Computed values

crystal, space group, method, result
Bi₂Pd₈Pt, "Immm, #71", r2SCAN, 6p orbital population per Bi atom (occupied states) 3.0; occupied Bi 6p band centre relative to E_F -4.13 eV
La2Pd2Sn, P4/mbm, r2SCAN, NN Pd–Pd separation 2.82 Å; shortest La–Pd distance 2.94 Å; shortest Pd–Sn distance 3.12 Å
SrCuGe, P-6m2, r2SCAN, E_f -0.46 eV/atom
Al₂Co₂MnRh₂Ti, "P-4m2, #115", r2SCAN with spin–orbit coupling, Co orbital moment for magnetization along the a axis 0.027 μB; Rh orbital moment for magnetization along the a axis 0.000 μB
Fe2Co5Ir, I4/mmm, r2SCAN, spectral reflectance R(λ) at 450 nm 54 %; spectral reflectance R(λ) at 550 nm 55 %; spectral reflectance R(λ) at 633 nm 58 %; spectral reflectance R(λ) at 650 nm 59 %
Ca5Au10Cd2, Cmce, r2SCAN, mean atomic volume 21.3 Å³/atom
BPd₃Y, "P4mm, #99", r2SCAN, E_f -0.71 eV/atom
Fe₃Sc₂V, "P6₃/mmc, #194", r2SCAN, mean atomic volume 15.3 Å³/atom
C₄H₁₂F₂Ga₂N₂O₈P₂, "P-1, #2", r2SCAN+rVV10, mean net atomic charge of N from Bader analysis -1.11 e; mean net atomic charge of H from Bader analysis 0.23 e; mean net atomic charge of Ga from Bader analysis 2.10 e; mean net atomic charge of C from Bader analysis 0.29 e; mean net atomic charge of P from Bader analysis 3.89 e; mean net atomic charge of O from Bader analysis -1.52 e
PtTi₃Zn₂, "P4mm, #99", r2SCAN with spin–orbit coupling, Pt orbital magnetic moment (spin quantization axis along c) 0.009 μB; Pt orbital moment for magnetization along the a axis 0.006 μB
Pd₃Pt₂Zn₃, "Immm, #71", r2SCAN, interband ε_2 averaged over 800–2500 nm 35
Ba2Mg17, R-3m, r2SCAN, NN Mg–Mg separation 3.03 Å; shortest Ba–Mg distance 3.74 Å